Computed values

formula, space group, case, theory, result
PbGe3Se4, Pm, +1.5% biaxial strain in the (001) plane, r2SCAN+rVV10, "hole mass (harmonic mean over directions) 0.558 m_e; energy relative to the unstrained cell 2.678 meV/atom; mean in-plane stress, positive in tension 1.222 GPa"
B2 CuZr, -, uniaxial [110] strain of -1.6%, EAM (force field), volume 16.6 Å³/atom
NiZnSb, F-43m, -, r2SCAN meta-GGA, density of states within about 0.2 eV of the Fermi level 0.361 states/eV per atom; mean Fermi velocity 8.869 10⁵ m/s
Ni3Cu3Sn2, Pm, -1.5% uniaxial strain along [001], GGA-PBEsol, longest distance from Ni to its first shell of neighbours 2.838 Å; mean transverse strain 0.503 %
YLuAl₂O₆, P-3m1, under an applied pressure of 10 GPa, GGA-PBE, volume 11.2 Å³/atom
Ga4Se3S, P3m1, -, PBEsol+D3, calculated smallest direct gap 0.815 eV
Hf₂Ti₃Mo₃N₈, Pm, under an applied pressure of 5 GPa, r2SCAN meta-GGA, calculated band gap 0.00 eV
Ti₃Al, P6₃/mmc, biaxially strained by -1.5% in the (0001) plane, MACE-MPA-0 (machine-learned potential), lowest optical phonon at the zone centre (negative if imaginary) 126.8 cm⁻¹